Calculated properties

With rev-vdW-DF2, we obtain for Rh(acac)3 adsorbed on O-precovered Rh(111) (5.1 O/nm²) (1.57 nm² cell, acac: acetylacetonate) a minimum bond length from adsorbed-species carbon to surface rhodium of 2.16 Å, a minimum bond length from adsorbed-species oxygen to surface rhodium of 2.02 Å, a longest C-C bond length in the adsorbate of 1.52 Å, a longest Rh-O bond length in the adsorbate of 2.08 Å and a longest C-O bond length in the adsorbate of 1.40 Å.